Simulation summary

transition-state theory on optB88-vdW//r2SCAN+rVV10 gives H2 adsorbed on a full inhibitor layer of iodoethane (bound by EtI → C2H5* + I*; 2.7 per nm²) on Cu(111) (clean surface) (supercell area of 1.48 nm²) (remark: r2SCAN+rVV10 missed its lab check on layers' densities and losses) a lg(k_des/s⁻¹), molecular desorption, T = 150 °C of 12.1, a lg(k_des/s⁻¹), molecular desorption, T = 250 °C of 12.0, a lg(k_des/s⁻¹), molecular desorption, T = 350 °C of 12.0 and a lg(k_des/s⁻¹), molecular desorption, T = 450 °C of 11.9.